Simulation summary

[optB88-vdW//rev-vdW-DF2] Si3H8* dissociation into SiH3SiH2SiH2* and H* on the Si-terminated (112) surface of tetragonal MoSi2 with 5.6 preadsorbed I atoms per nm², in-plane cell area 1.24 nm² (remark: the same calculation in rev-vdW-DF2 missed its lab check on clean surfaces' barriers; the surface itself rearranges; the layer rearranges into a higher form than its reference, and a lower one may exist; the barrier may be far too high, as the path may not begin at the reactant's lowest pose; the search may have missed a lower arrangement of the layer): transition-state energy relative to the separately adsorbed products = 1.14 eV
[rev-vdW-DF2] reaction HCl* → Cl* + H* on Si-terminated MnP-type RhSi(011) (axes b < a < c) precovered with 15.2 F per nm², in-plane cell area 1.58 nm² (remark: this method missed its lab check on clean surfaces' barriers; the surface itself rearranges; the layer rearranges into a lower form than its reference; an adsorbed state may be short-lived; the layer has a lower arrangement that the search missed; may include a further rebuilding of the surface; the layer is metastable; only an estimate, as no saddle converged; a reactant or product has no intact minimum): transition-state energy relative to the separately adsorbed products = 0.74 eV